Calculated properties

CuAl4 in I4/mmm was studied in r2SCAN, where its rms group velocity of electrons at the Fermi energy equals 12.20 10⁵ m/s, its plasma energy along the a direction equals 9.72 eV, its plasma frequency along the b axis equals 9.72 eV and its ω_p (E ∥ c) equals 8.23 eV.
Within r2SCAN, BiGa2O6 in P42/mnm is found to have an rms group velocity of electrons at the Fermi energy of 1.09 10⁵ m/s, a plasma energy along the a direction of 1.37 eV, a plasma frequency along the b axis of 1.37 eV and an ω_p (E ∥ c) of 0.68 eV.
Ta2O3F3 in I213 was studied in r2SCAN, where its rms group velocity of electrons at the Fermi energy equals 3.74 10⁵ m/s.
Within r2SCAN, ZnGa5O8 in F-43m is found to have an rms group velocity of electrons at the Fermi energy of 6.62 10⁵ m/s, a plasma energy along the a direction of 2.99 eV, a plasma frequency along the b axis of 2.99 eV and an ω_p (E ∥ c) of 2.99 eV.